Calculated properties

compound & system & functional & remark & lg(k_rev/s⁻¹) at 300 °C, site-normalised, unit coverages & log₁₀ of the reaction probability per gas-surface collision at 300 °C, without blocking by the layer \\
\hline
reaction SiH2I2* → SiHI2* + H* on Ni-terminated δ-Ni2Si(100) (axes b < a < c) precovered with 2.9 PF3 per nm² & 1.05 nm² cell & harmonic transition-state theory on optB88-vdW//rev-vdW-DF2 & the same calculation in rev-vdW-DF2 missed its lab check on clean surfaces' barriers; the layer rearranges into a higher form than its reference, and a lower one may exist & 10.4 & 0.0 \\